Calculated properties

- H2N2O4Si3 (I-42m, #121): r2SCAN+rVV10 magnetic moment per atom 0.0 μB per atom
- Mn8Sn5Ti7 (Cmcm, #63), (001) surface plane: DFT-r2SCAN E_surf 1.2 J m-2
- Co3NiCu6 (R3m): DFT-r2SCAN signed distance to the hull of all other phases (positive above) 34 meV per atom, cohesive energy E_c 4.19 eV/atom, DOS(E_F) 0.58 per eV per atom
- MnNb3P4 (P63/mmc, #194): r2SCAN+rVV10 largest site-resolved magnetic moment 3.80 μB, magnetization 0.00 T, modulus of the electron spin polarization P(E_F) 0.00 %, min(E_non-FM) − E_FM -80 meV per magnetic atom
- BFeNi2O5 (Cmcm, #63): r2SCAN+U calculated smallest valence-to-conduction band separation at the same k-point 2.46 eV
- NiFeInO4 (Pc): r2SCAN+U calculated energy band gap 1.3 eV
- RuIrTaSe6 (Pmn21): r2SCAN+rVV10 volume 21 Å^3/atom
- O4TiV2 (Pnma, #62): r2SCAN+U net magnetisation per magnetic atom with non-collinear spins allowed 0.00 μB
- Mg3MoN4 (C2, #5), (110) surface plane: DFT-r2SCAN (remark: may be polar) E_surf 1.6 J m-2
- Gd7Ni4Sb7 (R3): DFT-HSE06 calculated energy band gap 0.0 eV
- Zn2WO4 (P4122): r2SCAN+U density ρ 7.92 g/cm3, signed distance to the hull of all other phases (positive above) 77 meV per atom
- IMg2P3 (R-3m, #166): DFT-HSE06 calculated energy band gap 2.7 eV
- Ir2PdS4 (P21/c, #14): r2SCAN+rVV10 density ρ 8.83 g/cm3, cohesive energy E_c 5.06 eV/atom
- CsF9Zr2 (I4/mcm, #140): r2SCAN+rVV10 calculated smallest valence-to-conduction band separation at the same k-point 7.04 eV
- KMnO2 (Cmcm): r2SCAN+U density ρ 3.04 g/cm3, signed distance to the hull of all other phases (positive above) 49 meV per atom
- Bi2O6U (C2/m, #12): DFT-r2SCAN enthalpy of formation -2.2 eV/atom
- Co18H24Lu13 (P4/mmm, #123): DFT-r2SCAN calculated energy band gap 0.0 eV
- Mg2MnO6Sn (R-3, #148): r2SCAN+U+rVV10 (remark: the magnetic order is undecided) magnetic moment per atom 0.3 μB per atom
- Ca2O4V (Pbca, #61): r2SCAN+U enthalpy of formation -3.0 eV/atom
- Cr4La4O11 (Pm, #6): r2SCAN+U bulk elastic modulus 155 GPa
- TaW (R-3m, #166): DFT-r2SCAN volume 18 Å^3/atom
- ClO3ScSr2 (C2/m, #12): r2SCAN+rVV10 volume 17 Å^3/atom
- ramsdellite MnO2 (Pnma, #62): r2SCAN+U with spin-orbit coupling canting angle 0.04 degrees, canting-induced net magnetic moment per magnetic atom 0.002 μB
- ordered FeGe0.25Si0.75 (R3, #146): DFT-r2SCAN volume 11 Å^3/atom